Computed values

According to r2SCAN molecular dynamics, the recoil ejection of SiF from the surface of pristine Si(100) in the p(2×2) buckled-dimer reconstruction after an uptake of 3.4 F atoms nm⁻² (whole SiF group kicked along the outward surface normal, 3 Si–Si bonds to the surface, group's Si atom 1.52 Å below the topmost atom, 1.18 nm² cell, 0 K) (remark: this method missed its lab check on differences between elements' cohesive energies; the threshold for a recoil of one of its atoms alone could be quite different) has a threshold recoil energy Eth of 8.33 eV and a ratio of threshold recoil energy to frozen-atom removal energy of 1.34.

According to r2SCAN molecular dynamics, the recoil ejection of Cl from the surface of Cl-terminated Si0.5Ge0.5(100)-(2×1) (one Cl per dimer atom) (kick 25° from the outward normal at a random open azimuth to the Cl atom, which has 1 Cl-Ge bond to the surface and is outermost, 1.22 nm² cell at 0 K) (remark: not checked against measurements) has a threshold recoil energy Eth of 4.46 eV and a ratio of threshold recoil energy to frozen-atom removal energy of 1.26.

At the r2SCAN molecular dynamics level, the recoil ejection of H from the surface of rearranged form of amorphous SiO2 with OH (H recoil perpendicular to and away from the surface, outermost site, 1 H–O surface bond, cell area 1.45 nm², 0 K) (remark: not checked against measurements; a learned potential made the glass) shows a threshold recoil energy Eth of 6.88 eV and a ratio of threshold recoil energy to frozen-atom removal energy of 1.25.